DFT results

SOGGA11 predicts that orthorhombic intermetallic V5Pd (Cmmm) has a DOS within ~0.2 eV of E_F of 1.087 states/eV per atom.

r2SCAN predicts that hexagonal titanium ditelluride (P6_3mc) has a DOS within ~0.2 eV of E_F of 0.436 states/eV per atom.